Computed values

[r²SCAN+U+rVV10] V3As2O9 (P4bm, No. 100): computed least direct gap = 2.25 eV
[r2SCAN] Os2BaO6 (P63/mcm, No. 193): density = 7.44 g/cm³, energy above competing phases = 29 meV/atom, cohesive energy = 5.59 eV/atom
[r²SCAN, for its lowest face] NaHSe (Cc, No. 9): surface energy = 0.16 J/m²
[r2SCAN] Co3BaO6 (Cmcm, No. 63): density = 5.41 g/cm³, energy above competing phases = -39 meV/atom, cohesive energy = 5.06 eV/atom, states at Fermi level = 0.21 per eV per atom